{"compound": "Ta₅Ni₄As₄", "space_group": "I4/m", "method": "r²SCAN", "lightness in the CIE L*a*b* color space": 77, "CIELAB a*": 0.00, "CIELAB b*": 2, "CIELAB chroma C*": 2}
{"compound": "ZrNbGe", "space_group": "I4/mmm", "method": "r²SCAN", "lightness in the CIE L*a*b* color space": 79, "CIELAB a*": 1, "CIELAB b*": 5, "CIELAB chroma C*": 5}
{"compound": "RhZnGe", "space_group": "I4/mmm", "method": "r²SCAN", "lightness in the CIE L*a*b* color space": 77, "CIELAB a*": -2, "CIELAB b*": 0.00, "CIELAB chroma C*": 2}
{"compound": "Nb₅Pt₄Zn", "space_group": "P4/mmm", "method": "r²SCAN", "lightness in the CIE L*a*b* color space": 82, "CIELAB a*": 1, "CIELAB b*": 5, "CIELAB chroma C*": 5}
{"compound": "ScTi₃Rh₁₂", "space_group": "P4/mmm", "method": "r²SCAN", "lightness in the CIE L*a*b* color space": 84, "CIELAB a*": 2, "CIELAB b*": 0.00, "CIELAB chroma C*": 2}
{"compound": "Ba₂Sn₃", "space_group": "Cmce", "method": "r²SCAN", "lightness in the CIE L*a*b* color space": 78, "CIELAB a*": 2, "CIELAB b*": -4, "CIELAB chroma C*": 4}
{"compound": "HfNi₇", "space_group": "Fm-3m", "method": "r²SCAN", "lightness in the CIE L*a*b* color space": 79, "CIELAB a*": 3, "CIELAB b*": 3, "CIELAB chroma C*": 5}
{"compound": "HfZr6Zn5", "space_group": "Immm", "method": "r²SCAN", "lightness in the CIE L*a*b* color space": 78, "CIELAB a*": 1, "CIELAB b*": 3, "CIELAB chroma C*": 3}
{"compound": "Ba2Al4Ge3Si", "space_group": "P-4m2", "method": "r²SCAN", "lightness in the CIE L*a*b* color space": 78, "CIELAB a*": 1, "CIELAB b*": -4, "CIELAB chroma C*": 4}
{"compound": "CaSc5Au6", "space_group": "Immm", "method": "r²SCAN", "lightness in the CIE L*a*b* color space": 67, "CIELAB a*": 13, "CIELAB b*": 10, "CIELAB chroma C*": 16}
{"compound": "SrCu₅Zn₇", "space_group": "Imm2", "method": "r²SCAN", "lightness in the CIE L*a*b* color space": 88, "CIELAB a*": 0.00, "CIELAB b*": 6, "CIELAB chroma C*": 6}
{"compound": "Sc₂CrRh₅B₂", "space_group": "P4/mbm", "method": "r²SCAN", "lightness in the CIE L*a*b* color space": 77, "CIELAB a*": 2, "CIELAB b*": 5, "CIELAB chroma C*": 5}